First-principles data

We ran DFT-r2SCAN on SrSn4Se5 (Immm) and found that its formation energy is -0.79 eV/atom.

We ran DFT (LDA) on Pt5SnP (P4/mmm) and found that its volume is 15.5 Å³/atom.

When NbRuSi (P-6m2) (on the lattice of NbRuGe) is calculated with DFT-r2SCAN, the mean distance to the nearest neighbour is 2.598 Å and the mean distance from the Si site to its 3 nearest neighbours is 2.465 Å.

We ran DFT-PBEsol on LaY3Rh4 (Cm) and found that its formation energy is -0.71 eV/atom.

We ran DFT-r2SCAN on Sr2TlInCl2Br4 (Pm) and found that its mean electron effective mass is 0.86 m_e.

When AlSbO4 (Cmcm) is calculated with evGW0@r2SCAN, the calculated smallest direct gap is 4.021 eV.

Experimentally, GaAs0.5Sb0.5 (alloy, F-43m) has a band gap of 0.81 eV. When chalcopyrite-ordered Ga2AsSb is calculated with HSE12, the calculated band gap is 1.25 eV.

We ran DFT-PBEsol on Ti2Ru3AgAl2 (P4/mmm) and found that its bulk modulus is 190 GPa.